Q: What does r²SCAN+rVV10 shifted to the HSE06 gap give for C4H5O3F3 in P-1?
A: The refractive index at 589 nm (at 43° from b) is 1.43, the refractive index at 589 nm (at 13° from a) is 1.51 and the refractive index at 589 nm (at 43° from c) is 1.57.